First-principles data

* 4H-aluminum nitride: r2SCAN+rVV10 lattice contribution to the thermal conductivity along a at 300 K (Boltzmann transport, r2SCAN functional) 263.35 W/m-K, b-axis lattice thermal conductivity at 300 K from the Boltzmann transport equation with r2SCAN 263.35 W/m-K, lattice thermal conductivity along the c axis at 300 K (BTE, r2SCAN) 212.83 W/m-K, MFP below which phonons contribute 50% of κ_lat at 300 K (r²SCAN, BTE) 184.8 nm, Tr(κL)/3 of the isotopically pure material at 300 K (BTE, r2SCAN functional) 246.93 W/m-K, proportion of heat-carrying phonon scattering due to four-phonon interactions in an r2SCAN BTE calculation at 300 K 1.8 % [experiment: AlN (phase not stated): thermal conductivity 266 W/(m K) (ceramic, 293 K, sintered 96 h at 1900 C with Y2O3, grain boundary phase eliminated, 0.04 wt% O, laser flash), thermal conductivity 180 W/(m K) (ceramic, sintered with 8% Y2O3, yttrium aluminate second phase)]
* Ga2TlKTe3 [C2/m, no. 12]: r2SCAN+rVV10 lattice contribution to the thermal conductivity along a at 300 K (Boltzmann transport, r2SCAN functional) 0.69 W/m-K, b-axis lattice thermal conductivity at 300 K from the Boltzmann transport equation with r2SCAN 0.50 W/m-K, lattice thermal conductivity along the c axis at 300 K (BTE, r2SCAN) 0.45 W/m-K, MFP below which phonons contribute 50% of κ_lat at 300 K (r²SCAN, BTE) 8.5 nm, Tr(κL)/3 of the isotopically pure material at 300 K (BTE, r2SCAN functional) 0.53 W/m-K, proportion of heat-carrying phonon scattering due to four-phonon interactions in an r2SCAN BTE calculation at 300 K 21.8 %